Task: estimate the r²SCAN+U result for Pt₂CoNa₂O₆ (C2/m).
Answer: calculated energy gap 2.04 eV

Task: estimate the HSE06 result for CeFrS₂ (R-3m).
Answer: calculated energy gap 2.81 eV

Task: estimate the r²SCAN+U result for NiCuTeO₆ (P4₂nm).
Answer: calculated energy gap 0.22 eV

Task: estimate the HSE06 result for NiIrCl6 (P-31c).
Answer: calculated energy gap 0.50 eV

Q: What does r²SCAN+rVV10 give for Pd₂BiF₈ (C2/m)?
A: The calculated energy gap is 0.00 eV.

Q: What does HSE06 give for Ba₄TeSeS₂ (P2/m)?
A: The calculated energy gap is 2.53 eV.

Task: estimate the HSE06 result for Mn₄Mg₃S₈ (C2/m).
Answer: calculated energy gap 0.00 eV

Q: What does r2SCAN give for Ag₃Zr (Pmmn)?
A: The calculated energy gap is 0.00 eV.

Task: estimate the HSE06 result for V₂Cr₃TlS₈ (Cm).
Answer: calculated energy gap 1.66 eV

Q: What does HSE06 give for V₂Fe₃P₆O₂₄Te (P1)?
A: The calculated energy gap is 0.65 eV.

Q: What does HSE06 give for MnSmSbO (P4/nmm) (remark: 4f levels left out)?
A: The calculated energy gap is 1.01 eV.

Task: estimate the HSE06 result for Ge₂B₂O₅ (P1).
Answer: calculated energy gap 4.36 eV